Computed values

## beta-gallium oxide (space group C2/m), carbon-lithium pair (C_O–Li_Ga), charge +1, spin 1/2, on the Ga site with 6 O at a mean 2.00 Å and the O site with 4 Ga at a mean 2.01 Å, about Cs symmetry, nucleus: Li with 3 O at 1.78 to 1.92 Å and 1 C at 2.11 Å, part of the defect, 2.11 Å from the atom with the most spin
HSE06 results
remark: this charge is never the stable one
net p spin on the atom (in its PAW sphere): 0.005 electrons

## HfZrO4 (space group Pc), Sr on Hf's site next to Ta on Hf's site, polar orthorhombic phase, Hf and Zr in alternate (001) planes, charge 0, spin 1/2, about C1 symmetry, nucleus: O with 1 Hf at 2.08 Å, 1 O at 2.08 Å, 1 Zr at 2.10 Å and 1 Sr at 2.33 Å, with the most spin
HSE06 results
remark: this charge is never the stable one
net p spin on the atom (in its PAW sphere): 0.511 electrons

## quartz (silica) (space group P3_221), carbon-sodium pair (C_O–Na_i), charge 0, spin 1/2, about C1 symmetry, nucleus: O with 2 Si at 1.60 Å, 2.79 Å from the atom with the most spin
HSE06 results
net p spin on the atom (in its PAW sphere): 0.014 electrons

## wurtzite aluminum nitride, boron-nitrogen pair (B_Al–N_i), charge +2, spin 1/2, about Cs symmetry, nucleus: N with 2 N at 1.40 to 1.41 Å and 1 B at 1.45 Å, part of the defect and with the most spin
HSE06 results
net p spin on the atom (in its PAW sphere): 0.425 electrons

## wurtzite gallium nitride, gold substitutional on gallium, charge -1, spin 1/2, about C3v symmetry, nucleus: N with 4 Ga at 1.96 Å, 3.2 Å from the atom with the most spin
HSE06 results
net p spin on the atom (in its PAW sphere): 0.009 electrons

## boron nitride (space group F-43m), oxygen-vacancy pair (O_N–V_B), charge +1, spin 3/2, about C3v symmetry, nucleus: N with 3 B at 1.53 Å, with the most spin, mean of 3 alike
HSE06 results
remark: a state with opposed spins is lower; not HSE06's ground state
net p spin on the atom (in its PAW sphere): 0.525 electrons

## baddeleyite-type hafnium oxide, selenium substitutional on oxygen, charge +1, spin 1/2, on the O site with 3 Hf at a mean 2.08 Å, about C1 symmetry, nucleus: O with 4 Hf at 2.17 to 2.27 Å, 2.81 Å from the atom with the most spin
HSE06 results
remark: this charge is never the stable one
net p spin on the atom (in its PAW sphere): 0.047 electrons

## hafnium silicate (space group I4_1/amd), silicon-hydrogen pair (Si_Hf–H_i), charge +2, spin 1/2, about C1 symmetry, nucleus: O with 1 Si at 1.58 Å, 1 H at 1.81 Å and 1 Hf at 2.10 Å, 2.55 Å from the atom with the most spin
HSE06 results
net p spin on the atom (in its PAW sphere): 0.060 electrons

## α-alumina (space group R-3c), zinc-zinc pair (Zn_Al–Zn_Al), charge +1, spin 3/2, about C1 symmetry, nucleus: O with 3 Al at 1.85 to 1.97 Å and 1 Zn at 2.07 Å, 2.69 Å from the atom with the most spin
HSE06 results
remark: the ground state is unsure
net p spin on the atom (in its PAW sphere): 0.187 electrons

## zirconium silicate (space group I4_1/amd), lanthanum-hydrogen pair (La_Zr–H_i), charge -1, spin 1/2, about C1 symmetry, nucleus: O with 1 Si at 1.61 Å and 2 Zr at 2.20 to 2.22 Å, 2.22 Å from the atom with the most spin
HSE06 results
remark: this charge is never the stable one
net p spin on the atom (in its PAW sphere): 0.001 electrons

## anatase titanium dioxide, nickel substitutional on titanium, charge +1, spin 1/2, about Cs symmetry, nucleus: O with 1 Ni at 1.84 Å and 2 Ti at 1.95 to 1.97 Å, 3.65 Å from the atom with the most spin
HSE06 results
remark: a lower, rearranged state exists
net p spin on the atom (in its PAW sphere): -0.014 electrons

## bixbyite indium oxide (space group Ia-3), zirconium-fluorine pair (Zr_In–F_i), charge +1, spin 1/2, on the In site with 6 O at a mean 2.19 Å, about C1 symmetry, nucleus: O with 2 In at 2.13 to 2.33 Å, 1 Zr at 2.14 Å and 1 F at 2.23 Å, with the most spin
HSE06 results
remark: a lower, rearranged state exists
net p spin on the atom (in its PAW sphere): 0.687 electrons

## rutile tin dioxide, tantalum-vacancy pair (Ta_Sn–V_Sn), charge -2, spin 1/2, about C1 symmetry, nucleus: O with 3 Sn at 2.07 to 2.08 Å, 2.63 Å from the atom with the most spin
HSE06 results
net p spin on the atom (in its PAW sphere): 0.055 electrons

## periclase (magnesium oxide), fluorine-nitrogen pair (F_O–N_O), charge +1, spin 1/2, about C2 symmetry, nucleus: N with 6 Mg at 2.10 to 2.17 Å, part of the defect and with the most spin
HSE06 results
net p spin on the atom (in its PAW sphere): 0.501 electrons

## monoclinic zirconia, nitrogen-nitrogen pair (N_O–N_O), charge +2, spin 1, on the O site with 3 Zr at a mean 2.09 Å and the O site with 3 Zr at a mean 2.09 Å, about C1 symmetry, nucleus: N with 1 N at 1.26 Å and 3 Zr at 2.29 to 2.38 Å, part of the defect, 1.26 Å from the atom with the most spin
HSE06 results
remark: the ground state is unsure
net p spin on the atom (in its PAW sphere): 0.451 electrons